First-principles data

PBEsol gives the (110) surface of Hf2ZnIn [P4/mmm] (8.5 Å film) a mean density of states in a window of roughly ±0.2 eV centred on EF of 0.934 states/eV per atom.
PBEsol gives the (100) tetragonal RbNa2NiO2 surface [I4/mmm] (6.9 Å film) an E_surf of 0.43 J m⁻².
HSEsol gives the (100) surface of Zn3SSeTe [Imm2] (4.0 Å film) a VBM depth below vacuum of 5.79 eV.
rVV10 gives S at the Se position (site 5 of 5) in trigonal SnPt4Se10 [P-3m1] (2.5% S) (remark: doubtful: differences from other cells or methods may come from unequal k-meshes, smearings or other settings) a mean density of states in a window of roughly ±0.4 eV centred on EF of 0.258 states/eV per atom.
PBEsol gives tetragonal BeCu2Br4 [I-42m] a ΔEf of -0.68 eV atom⁻¹.
HSEsol gives Cu at the Ag position in tetragonal ScPd9Ag2 [P4/mmm] (1 in 8) a mean density of states in a window of roughly ±0.4 eV centred on EF of 0.610 states/eV per atom.
SevenNet-l3i5 (machine-learned potential) gives the (010) orthorhombic TiCoAs surface [Pnma] (3.7 Å film) an E_surf of 1.51 J m⁻².
PBEsol gives neutral O at an interstitial site in monoclinic K2NaTlI4 [P2/m] (32-atom cell) a calculated maximum bandgap in the neighbourhood of the Fermi energy of 2.182 eV and a calculated energy of the lowest unoccupied state relative to the highest occupied state of 2.182 eV.
HSEsol+SOC gives monoclinic Ag8SbP2 [C2/m] a mean density of states in a window of roughly ±0.4 eV centred on EF of 0.181 states/eV per atom.
r2SCAN+SOC gives a neutral vacancy on the Sb sublattice (7-fold site) in trigonal CaCu6Sb4 [P3] (33-atom cell) a mean density of states in a window of roughly ±0.4 eV centred on EF of 0.312 states/eV per atom.
r2SCAN+D4 gives a 2D form of monoclinic gallium monochloride [C2/m] (3 layers) an energy of cleavage of 0.20 J m⁻².
HSE06 gives a neutral Y interstitial in Y2RuPt3Ga4 [P-4m2] (30-atom cell) a mean density of states in a window of roughly ±0.4 eV centred on EF of 0.331 states/eV per atom.